tetragonal NbAs (I41md), self-supporting film (orientation (112), thickness 1.13 nm), 10 atomic layers thick, inequivalent surfaces, Nb-terminated top covered by an ordered nitrogen overlayer at 3.2 atoms nm⁻² | PBEsol on rescaled r2SCAN geometries (remark: functionals differ widely on its moments) | Fermi-level DOS normalized per conductor atom 0.511 states/(eV atom)
Nb3Al (Pm-3n), free-standing 0.72 nm thick (100) film, 5 atomic layers, both faces Al/Nb-terminated | PBEsol + non-self-consistent spin-orbit coupling on rescaled r2SCAN geometries (remark: functionals differ widely on its moments) | N(EF) 1.05 states/(eV atom)
cubic RuAl (Pm-3m), F randomly substituted for Ru, concentration 24% on the ruthenium sublattice, 11.8 per 100 sites overall | r2SCAN on PBEsol geometries (remark: the lattice partly rebuilt itself on relaxing) | N(EF) 0.57 states/(eV atom)
TiSi (Pnma), free-standing 1.75 nm thick (001) film, 28 atomic layers, both faces Si/Ti-terminated and cut 1.13 Å above the next Si/Ti layer | r²SCAN | N(EF) 0.429 states/(eV atom)